a Si dangling bond (backed by three C) with added F near the interface of SiO2 on the polar faces of 4H-SiC (model 3), 0.7 Å into the 4H-SiC from interface 1, the Si face, (0001), of 4H-SiC against SiO2 | HSE06 hybrid DFT (remark: one site in one model; the site was built around H, so may be tight; a lower structure may be missing; not checked against measurements) | binding energy (positive if bound) relative to interstitial F 7.1 Å into the 4H-SiC (Fermi level at the VBM of 4H-SiC): 5.00 eV | binding energy (positive if bound) relative to interstitial F 7.1 Å into the 4H-SiC (Fermi level at mid-gap of 4H-SiC): 6.95 eV | binding energy (positive if bound) relative to interstitial F 7.1 Å into the 4H-SiC (Fermi level at the CBM of 4H-SiC): 5.08 eV
interstitial N2 molecule in a-InGaO with In:Ga = 1:5, vs. gas-phase N2, Fermi level set to the CB edge, site by a void, relaxed structure for q = 0: N2 molecule, zero metal coordination on each N | HSE06 hybrid DFT (remark: a learned potential made the glass; not checked against measurements; without dispersion; one site in one model) | formation energy (charge 0): 0.87 eV
gas-phase EI fragmentation pathway MoCl5(OH) + e⁻ → [MoCl5]⁺ + OH + 2e⁻ | ωB97M-V//ωB97X-D3(BJ) (remark: not checked against measurements) | thermochemical threshold energy at 0 K: 11.16 eV
4H-SiC (P63mc), In on Si's site, 4H polytype, hexagonal (h) Si site, charge -1, no free-carrier scattering, 1e20 defects/cm³, averaged over directions | r2SCAN + T-matrix and Boltzmann transport (remark: this method missed its lab check on dopants that give free carriers; the defect's scattering is probably a little low) | reduction of the lattice thermal conductivity at 300 K: 61 % | added thermal resistivity at 300 K: 3.7 m K/kW
(10-11) face of ruthenium with one bromine atom incorporated substitutionally in its first atomic layer, structural relaxation displaces bromine from the site | BEEF-vdW on rescaled rev-vdW-DF2 geometries (remark: the same calculation in rev-vdW-DF2 missed its lab check on pure metals) | substitution energy (Br taken from gaseous HBr minus ½ H2, Ru returned to solid Ru): -0.96 eV | segregation energy (from the like site 4.4 Å deep, negative if this site is favored): -5.29 eV
surface-hydroxylated m-ZrO2(-111) (4.5 OH_br/nm²), surface Zr atom (bonded to 6 O, and to O of the adsorbate; 1.2 Å below the adsorbate-free surface's top heavy atom) beside reacted EtCOOH (split into C3H5O2 (on Zr) and H (on O)), adsorbate coverage of 0.75 per nm² | PBEsol ΔSCF on r2SCAN+rVV10 geometries (remark: its lab check passed, but had no case like this; its calibration, in a metal, may not carry over; other products may be lower; less sure for a transition metal in a compound) | core-level Zr 3d5/2 binding energy (from the vacuum level of the adsorbate-free surface, calibrated to one measured line): 186.09 eV
gaseous SnH2(NH2)2, name: diamidodihydridotin | ωB97M-V without VV10//ωB97X-D3(BJ) (remark: not checked against measurements) | mean static electronic polarizability: 8.84 Å³
wurtzite GaN (P63mc), Be on Ga's site, charge -1 | r2SCAN meta-GGA (remark: such values missed their lab check) | initial-state N 1s binding-energy shift from the perfect crystal (mean over 4 atoms 1.8 Å from the defect's centre): -0.85 eV | initial-state N 1s binding-energy shift from the perfect crystal (one atom 3.3 Å from the defect's centre): -0.50 eV
the asymmetric 43.2° grain boundary (5 -8 4)/(-10 -2 1) (Σ35) in CsCl-type RhAl | r2SCAN meta-GGA | radius of the largest interstitial hole, to the nearest nucleus: 2.09 Å
WCl6 adsorbed on bare RuAl(110), coverage 1.00 per nm², intact | r2SCAN+rVV10 (remark: at best metastable, as a reacted form is lower in r2SCAN+rVV10) | shortest bond from adsorbate Cl to surface Ru: 2.40 Å | shortest bond from adsorbate Cl to surface Al: 2.54 Å | largest change in W-Cl bond length on adsorption: 0.220 Å
cristobalite-like GeSe2 (I-42d), Sn_Se center, under the most favourable growth conditions for the dopant, Δμ_Sn = -0.54 eV and Δμ_Se = -0.42 eV relative to the elemental phases | r2SCAN+rVV10 with HSE06 band edges (remark: not converged with the cell's size; not checked against measurements) | formation energy with Fermi level at valence band top (charge +2): 0.09 eV | formation energy with Fermi level at valence band top (charge +1): 0.88 eV | formation energy with Fermi level at valence band top (charge 0): 1.28 eV | formation energy with Fermi level at valence band top (charge -1): 3.10 eV | formation energy with Fermi level at valence band top (charge -2): 4.75 eV | formation energy with Fermi level in mid gap: 1.28 eV
H:Si(100)-2×1 with both atoms of every dimer singly terminated, reaction Si-H* + ZrCl4 → Si-Cl* + ZrHCl3 (ligand's swap with surface hydrogen), computational cell spanning 1.18 nm^2 | r2SCAN+rVV10 | length of the new Si-Cl bond in the product: 2.08 Å